Computed values

With DFT-HSE06, we obtain for the (Ga_Zr + N_O) complex in monoclinic ZrO2 (charge -1, spin 1/2, on the O site with 3 Zr at a mean 2.09 Å, about C1 symmetry, nucleus: Zr with 6 O at 2.05 to 2.30 Å and 1 N at 2.21 Å, 2.21 Å from the atom with the most spin) (remark: this charge is never the stable one; the isotropic part is numerically unsure by about 3 MHz; the isotropic part lacks core polarization) an isotropic ⁹¹Zr hyperfine coupling a of 13.6 MHz.